- reaction IrO(MeCp)* → Ir(MeCp)* + O* on Ir(111): rev-vdW-DF2 Ir-O bond length in the transition state (breaking bond) 2.43 angstrom, ν_imag of the transition state (magnitude, slab frozen) 255 cm-1, net QTAIM charge on the adsorbate in the transition state -0.29 e, ΔZPE‡ (forward) 0.01 eV